Computed values

Q: What does PBE give for AgLi3 (Fm-3m)?
A: The lowest Γ-point phonon frequency excluding acoustic modes (imaginary reported as negative) is 162.8 cm^-1.

Task: estimate the SevenNet-l3i5 (machine-learned potential) result for Co2CuAl2 (I4/mmm).
Answer: enthalpy of formation -0.3 eV atom⁻¹

Q: What does LDA give for Pb2Fe3Mn3 (P-6m2)?
A: The atomic volume is 14 A^3/atom.

Q: What does SCAN give for ordered Sn0.25Ge0.75Te (Cm) (+1.2% isotropic strain within the (001) plane)?
A: The me* is 0.17 m₀.